Q: What does r2SCAN+rVV10 give for CrPSe2S2 in C2/m?
A: The mean Bader basin volume (Cr) is 10.4 Å³, the mean Bader basin volume (P) is 12.2 Å³, the mean Bader basin volume (Se) is 27.2 Å³ and the mean Bader basin volume (S) is 27.2 Å³.

Q: What does r2SCAN give for YPtZnGe2 in I-4m2?
A: The mean Bader basin volume (Y) is 16.0 Å³, the mean Bader basin volume (Pt) is 23.0 Å³, the mean Bader basin volume (Zn) is 13.1 Å³ and the mean Bader basin volume (Ge) is 18.9 Å³.

Task: estimate the r2SCAN result for Dy₃Ru₂Ge₃ in Cmcm, orthorhombic.
Answer: mean Bader basin volume (Dy) 17.3 Å³, mean Bader basin volume (Ru) 21.6 Å³ and mean Bader basin volume (Ge) 21.4 Å³

Q: What does r2SCAN give for Y₃Co₇Ga₂ in R3̄m, rhombohedral?
A: The mean Bader basin volume (Y) is 14.7 Å³, the mean Bader basin volume (Co) is 15.4 Å³ and the mean Bader basin volume (Ga) is 14.9 Å³.

Q: What does r2SCAN give for pyrite-type NiS₂?
A: The mean Bader basin volume (Ni) is 10.4 Å³ and the mean Bader basin volume (S) is 17.9 Å³.

Task: estimate the r2SCAN result for Li₄ZrS₄ in C2/m, monoclinic.
Answer: mean Bader basin volume (Li) 3.8 Å³, mean Bader basin volume (Zr) 12.4 Å³ and mean Bader basin volume (S) 34.5 Å³

Q: What does r2SCAN+rVV10 give for C₂H₃KN₄O₄ in P2₁/c, monoclinic?
A: The mean Bader basin volume (K) is 19.6 Å³, the mean Bader basin volume (C) is 6.0 Å³, the mean Bader basin volume (O) is 14.9 Å³, the mean Bader basin volume (N) is 11.8 Å³ and the mean Bader basin volume (H) is 3.2 Å³.

Q: What does r2SCAN+rVV10 give for PuBi in Fm-3m?
A: The mean Bader basin volume (Pu) is 24.9 Å³ and the mean Bader basin volume (Bi) is 42.3 Å³.

Task: estimate the r2SCAN result for Sr6Bi2Al12O27 in R3.
Answer: mean Bader basin volume (Sr) 17.2 Å³, mean Bader basin volume (Bi) 20.6 Å³, mean Bader basin volume (Al) 3.5 Å³ and mean Bader basin volume (O) 17.2 Å³

Task: estimate the r2SCAN result for Hf₂TiNi₃PdAs₄ in Pm, monoclinic.
Answer: mean Bader basin volume (Hf) 13.4 Å³, mean Bader basin volume (Ti) 10.3 Å³, mean Bader basin volume (Ni) 13.0 Å³, mean Bader basin volume (Pd) 16.8 Å³ and mean Bader basin volume (As) 20.2 Å³

Q: What does r2SCAN+rVV10 give for ZnGa₂TeSe₃ in P1, triclinic?
A: The mean Bader basin volume (Zn) is 15.2 Å³, the mean Bader basin volume (Ga) is 15.4 Å³, the mean Bader basin volume (Te) is 37.0 Å³ and the mean Bader basin volume (Se) is 31.5 Å³.

Q: What does r2SCAN give for CaV₂Ga₄ in I4/mmm, tetragonal?
A: The mean Bader basin volume (Ca) is 12.8 Å³, the mean Bader basin volume (V) is 13.1 Å³ and the mean Bader basin volume (Ga) is 19.7 Å³.

Q: What does r2SCAN give for AcAg₂Zn₃ in P6/mmm, hexagonal?
A: The mean Bader basin volume (Ac) is 26.1 Å³, the mean Bader basin volume (Ag) is 20.5 Å³ and the mean Bader basin volume (Zn) is 18.0 Å³.

Q: What does r2SCAN+rVV10 give for orthorhombic BaI₂?
A: The mean Bader basin volume (Ba) is 28.8 Å³ and the mean Bader basin volume (I) is 48.2 Å³.

Task: estimate the r2SCAN+rVV10 result for Rb2CeNp2S6 in C2/m.
Answer: mean Bader basin volume (Rb) 28.9 Å³, mean Bader basin volume (Ce) 19.3 Å³, mean Bader basin volume (Np) 20.7 Å³ and mean Bader basin volume (S) 33.7 Å³

Task: estimate the r2SCAN+rVV10 result for InOF-1 (C₁₆H₈In₂O₁₀).
Answer: mean Bader basin volume (In) 11.5 Å³, mean Bader basin volume (H) 5.7 Å³, mean Bader basin volume (C) 9.5 Å³ and mean Bader basin volume (O) 16.8 Å³

Task: estimate the r2SCAN+rVV10 result for Rb₃OF in C2/c, monoclinic.
Answer: mean Bader basin volume (Rb) 29.5 Å³, mean Bader basin volume (O) 22.5 Å³ and mean Bader basin volume (F) 18.8 Å³

Task: estimate the r2SCAN result for SrLa₃Ir in Imma, orthorhombic.
Answer: mean Bader basin volume (Sr) 29.9 Å³, mean Bader basin volume (La) 40.1 Å³ and mean Bader basin volume (Ir) 41.0 Å³

Task: estimate the r2SCAN result for SrPt in P6₃/mmc, hexagonal.
Answer: mean Bader basin volume (Sr) 20.2 Å³ and mean Bader basin volume (Pt) 34.9 Å³

Q: What does r2SCAN+rVV10 give for Sr₈Au₂N in C2/m, monoclinic?
A: The mean Bader basin volume (Sr) is 35.4 Å³, the mean Bader basin volume (Au) is 56.3 Å³ and the mean Bader basin volume (N) is 24.2 Å³.

Q: What does r2SCAN give for MgNiRhAl in F4̄3m, cubic?
A: The mean Bader basin volume (Mg) is 4.8 Å³, the mean Bader basin volume (Ni) is 16.8 Å³, the mean Bader basin volume (Rh) is 24.3 Å³ and the mean Bader basin volume (Al) is 6.9 Å³.

Task: estimate the r2SCAN+rVV10 result for La₄Te₂S₃ in Cmce, orthorhombic.
Answer: mean Bader basin volume (La) 22.7 Å³, mean Bader basin volume (Te) 39.0 Å³ and mean Bader basin volume (S) 27.2 Å³

Task: estimate the r2SCAN result for Dy3CuGeS7 in P63.
Answer: mean Bader basin volume (Dy) 15.6 Å³, mean Bader basin volume (Cu) 12.8 Å³, mean Bader basin volume (Ge) 11.7 Å³ and mean Bader basin volume (S) 24.6 Å³

Q: What does r2SCAN give for BaMg₄In in Cmcm, orthorhombic?
A: The mean Bader basin volume (Ba) is 31.3 Å³, the mean Bader basin volume (Mg) is 22.0 Å³ and the mean Bader basin volume (In) is 54.9 Å³.